First-principles data

| formula | case | functional | remark | initial-state O 1s core-level shift (CLS) from the mean O binding energy in the defect-free film [eV] | change in the atom's initial-state O 1s binding energy on introducing the defect [eV] |
|---|---|---|---|---|---|
| InGaZnO4 (amorphous, quench rate = 3 K/ps) | O atom (bonded to 1 In, 2 Ga and 1 Zn; 2.72 Å from the defect) at interstitial H (charge +1; as a hydroxyl; nearest metals Zn at 2.5 Å, In at 2.6 Å, Ga at 2.9 Å, Zn at 2.9 Å and Zn at 3.1 Å) | r2SCAN | not checked against measurements; a learned potential made the glass; includes a lasting rearrangement of the glass; without the cell's charged background, about 0.2 eV higher per unit of positive charge; with the core hole its sign may differ | 0.32 | -0.13 |